First-principles data

Calculations on ordered Cs0.5K0.5RbZrF6 in P3m1, no. 156 with PET-MAD-S 1.6 (machine-learned potential) yield a volume of 17.5 Å³ per atom.
With HSE06@PBE, we obtain for a (1 0 0) slab of GeSi5 in I-4m2, no. 119 (5.8 Å film, hydrogen-capped) an electron affinity of 3.00 eV.
Calculations on a neutral Vac_Sn center in ordered Sn0.25Si0.25Ge0.5 in R3m, no. 160 (28-atom cell) with LDA yield a density of states within about 0.4 eV of the Fermi level of 0.254 states/eV per atom.
Calculations on Se substituting for P in In3P2As in P-3m1 (1 in 8) with PET-OMAD-S (machine-learned potential) yield a substitution energy of -1.02 eV.
Calculations on Ga4Al2As3NP2 in C2, no. 5 with PBE0@PBE yield a calculated band gap of 1.78 eV.
Calculations on a thin film exposing the (001) face of lanthanum selenide LaSe (about 9 Å thick) with PW91 yield a density of states within about 0.2 eV of the Fermi level of 0.501 states/eV per atom.
With PBEsol, we obtain for a (1 0 0) slab of ordered TiGe0.5Si1.5 in C2, no. 5 (8.4 Å film) a surface energy of 1.94 J/m².
With PBE, we obtain for the rubidium lanthanum chloride RbLaCl4 in R-3m, no. 166 a lattice constant a of 5.097 Å, a lattice constant c of 26.05 Å, a density of 3.113 g/cm³, a mean distance to the nearest neighbour of 2.945 Å and a shortest distance between two atoms of 2.765 Å.